We ran r2SCAN+D3(BJ) on GeS2 in P63mc (on the lattice of TiS2) and found that its avg. NN distance rNN is 2.400 angstrom and its ⟨dNN⟩ (Ge site, 6-fold coordination) is 2.400 angstrom.
We ran rVV10 on HfVSe2Te2 in No. 187 (in the HfMoSe2Te2 lattice) and found that its avg. NN distance rNN is 2.742 angstrom and its ⟨dNN⟩ (V site, 6-fold coordination) is 2.594 angstrom.
We ran r2SCAN on CdO2 in No. 205 (in the ZnO2 lattice) and found that its avg. NN distance rNN is 1.649 angstrom and its ⟨dNN⟩ (Cd site, 6-fold coordination) is 2.108 angstrom.
We ran r2SCAN+D3(BJ) on 2H-SnS2 in P-3m1 (+2.4% shear strain between [0001] and [11-20]) and found that its avg. NN distance rNN is 2.565 angstrom, its minimum first-shell coordination distance d_min of Sn is 2.565 angstrom and its longest Sn bond length in the first coordination shell is 2.572 angstrom.